DFT results

r²SCAN predicts that the (10-10) surface of WC-type ZrS (P-6m2) has a surface energy σ of 1.6 J m⁻².
r²SCAN predicts that the (103) surface of ZrVW (Imma) has a surface energy σ of 2.5 J m⁻².